DFT results

Calculations on Cd₄SeSTe₂ (space group Pm, No. 6) ((001) in-plane biaxial strain of -2.4%) with DFT (PBEsol) yield a volume per atom of 30 Å3/atom.

Calculations on Al<sub>4</sub>PAs<sub>3</sub> (space group P-43m, no. 215) with DFT (r2SCAN) yield a formation energy per atom of -0.7 eV/atom.

With DFT (LDA), we obtain for PbGePAs (space group R3m) a frequency of the lowest Γ-point optical mode (negative values denote imaginary frequencies) of 45.39 cm⁻¹.

With CHGNet 0.3.0 (machine-learned potential), we obtain for Fe2CoPd (space group P4/mmm) (-1.5% biaxial strain in the (001) plane) a volume per atom of 12 Å3/atom.

Calculations on NbNiSi (space group F-43m, no. 216) ((111) in-plane biaxial strain of -2.25%) with DFT (LDA) yield a volume per atom of 14 Å3/atom.

Calculations on rhombohedral potassium metaniobate (space group R3m, no. 160) with vdW-DF yield a Voigt–Reuss–Hill shear modulus of 55.63 GPa, a polycrystalline Young's modulus (Hill) of 140.8 GPa, a ν (Hill average) of 0.266, an aggregate compressional wave velocity V<sub>P</sub> of 6.346 km s⁻¹, a polycrystalline shear wave velocity of 3.586 km s⁻¹ and an elastic-constant Debye temperature T<sub>D</sub> of 494.8 K.

Calculations on InGaN<sub>2</sub> (space group P3m1, no. 156) with DFT (PBEsol) yield a lattice parameter a of 3.354 angstrom, a c of 5.500 angstrom, a density ρ of 6.587 g/cm³, a mean distance to the closest neighbouring atom of 1.993 angstrom, a shortest Ga–neighbor distance in the first coordination shell of 1.923 angstrom and a longest Ga–neighbour distance in the first coordination sphere of 2.024 angstrom.

With DFT (PBE), we obtain for Ga<sub>5</sub>AlAsSb<sub>5</sub> (space group Cm, no. 8) a formation energy per atom of -0.2 eV/atom.

With GFN1-xTB (tight binding), we obtain for NbWMo<sub>2</sub>S<sub>8</sub> (space group Pmm2, no. 25) (uniaxially strained by +1.6% along [100]) a mean density of states in a window of roughly ±0.4 eV centred on E<sub>F</sub> of 0.383 states/eV per atom, an E<sub>strained</sub> − E<sub>unstrained</sub> of 2.063 meV/atom and a σ (uniaxial, tension positive) of 2.155 GPa.

With PET-OMAD-S (machine-learned potential), we obtain for TaTiCN (space group P3m1) (remark: without LO-TO splitting) a highest-frequency Γ mode without LO–TO splitting of 628 cm⁻¹.

With DFT (PBE), we obtain for Pb<sub>2</sub>TiSnO<sub>6</sub> (space group Amm2, no. 38) a volume per atom of 14 Å3/atom.

Calculations on CaSrHf<sub>2</sub>O<sub>6</sub> (space group P4/mmm, no. 123) with DFT (PBE) yield a formation energy per atom of -3.3 eV/atom.

With SevenNet-l3i5 (machine-learned potential), we obtain for IrPtNi2Si4 (space group Pm) a volume per atom of 14 Å3/atom.

With PET-OMAD-S (machine-learned potential), we obtain for Ti<sub>3</sub>Ta<sub>2</sub>Al<sub>11</sub> (space group P4mm, no. 99) (remark: without LO-TO splitting) a highest-frequency Γ mode without LO–TO splitting of 347 cm⁻¹.

Calculations on Ca<sub>2</sub>ZrSnO<sub>6</sub> (space group P4/mmm, no. 123) with MACE-MPA-0 (machine-learned potential) (remark: without LO-TO splitting) yield a highest-frequency Γ mode without LO–TO splitting of 790 cm⁻¹.

With DFT (PBE), we obtain for Sr<sub>2</sub>HfZrO<sub>6</sub> (space group I4/m, no. 87) (remark: doubtful) a hole conductivity effective mass (directional harmonic mean) of 2.557 m_0.

Calculations on AgBiV<sub>4</sub>O<sub>12</sub> (space group P-1, no. 2) with DFT (PBE) yield a formation energy per atom of -2.0 eV/atom.

Calculations on YInN<sub>2</sub> (space group R-3m, no. 166) with PET-OMat-S (machine-learned potential) yield a formation energy per atom of -0.8 eV/atom.

With HSE06@PBE, we obtain for GeSi<sub>3</sub>O<sub>8</sub> (space group C2, no. 5) (+2% biaxial strain parallel to (001), zero out-of-plane strain) a calculated E<sub>g</sub>^dir of 6.497 eV.

Calculations on NdCo2GaSn (space group P4/nmm) with DFT (PBE) yield a lattice parameter a of 4.326 angstrom and a c of 9.818 angstrom.

Calculations on TaSnPt<sub>2</sub>S<sub>8</sub> (space group P2/m, no. 10) with r2SCAN+rVV10 yield a mean density of states in a window of roughly ±0.4 eV centred on E<sub>F</sub> of 0.468 states/eV per atom.

With DFT (PBE), we obtain for MgGeSi<sub>2</sub>N<sub>4</sub> (space group I-4, no. 82) a volume per atom of 12 Å3/atom.

Calculations on HfZr<sub>2</sub>NbO<sub>8</sub> (space group I-4, no. 82) with DFT (LDA) (remark: doubtful) yield a mean density of states in a window of roughly ±0.4 eV centred on E<sub>F</sub> of 0.330 states/eV per atom.

With DFT (r2SCAN), we obtain for B2 HfCo a net magnetization of 0.5 μB/atom.

With PBE+D3(BJ), we obtain for MgZn<sub>2</sub>O<sub>3</sub> (space group C2/m, no. 12) (C2/m configuration, 44% heteroatomic pairs) (remark: doubtful: it includes the strain energy of another functional's geometry) an E − E(C2/m order, 50% unlike pairs) of 0.985 meV/atom.

With DFT (r2SCAN), we obtain for PbBeS<sub>2</sub> (space group I4/mcm, no. 140) a formation energy per atom of -0.7 eV/atom.

Calculations on ScInGa<sub>2</sub>O<sub>6</sub> (space group Cm, no. 8) with DFT (PBE) yield a volume per atom of 12 Å3/atom.

With DFT (PBE), we obtain for HfTiGeSi3 (space group C2) (-1.6% biaxial strain in the (010) plane) a mean density of states in a window of roughly ±0.2 eV centred on E<sub>F</sub> of 0.336 states/eV per atom, an E<sub>strained</sub> − E<sub>unstrained</sub> of 10.46 meV/atom and an average in-plane normal stress (+ tensile, − compressive) of -6.755 GPa.

Calculations on TaSnS<sub>4</sub> (space group P-6m2, no. 187) with rev-vdW-DF2 yield a calculated E<sub>g</sub> of 0.0 eV.

With DFT (PBE), we obtain for corderoite (Hg<sub>3</sub>S<sub>2</sub>Cl<sub>2</sub>) (space group I2<sub>1</sub>3, no. 199) (under an applied pressure of 2 GPa) a frequency of the lowest Γ-point optical mode (negative values denote imaginary frequencies) of 26.22 cm⁻¹.

With rigid-ion Morse (force field), we obtain for GeSiO<sub>4</sub> (space group Cmmm, no. 65) ((001) in-plane biaxial strain of -1.5%) a volume per atom of 9 Å3/atom.

Calculations on SnSi<sub>2</sub>Ge<sub>3</sub> (space group P3m1, no. 156) (uniaxially strained by +1.6% along [1-100]) with SCAN yield a calculated E<sub>g</sub> of 0.0 eV.